| compound | symmetry | functional | formation energy from the elements [eV per atom] |
|---|---|---|---|
| CuTl<sub>2</sub>NaS<sub>2</sub> | P-4m2 | DFT (r2SCAN) | -0.48 |
| Mg<sub>2</sub>PN<sub>3</sub> | Cmc2<sub>1</sub> | DFT (r2SCAN) | -1.12 |
| Zn<sub>4</sub>NaAs<sub>3</sub> | R-3m | DFT (PBE) | -0.26 |
| AlCo<sub>2</sub>Si<sub>2</sub> | P-3m1 | DFT-LDA | -0.67 |
| Cd<sub>2</sub>CaSb<sub>2</sub> | P-3m1 | r²SCAN+rVV10 | -0.58 |
| In<sub>4</sub>Ba<sub>5</sub>Te<sub>4</sub>S<sub>7</sub> | Imm2 | r²SCAN+rVV10 | -1.57 |
| Ni<sub>2</sub>CoY | R-3m | DFT (r2SCAN) | -0.23 |
| Mn<sub>4</sub>NBr<sub>5</sub> | I4<sub>1</sub>/a | r²SCAN+U+rVV10 | -0.95 |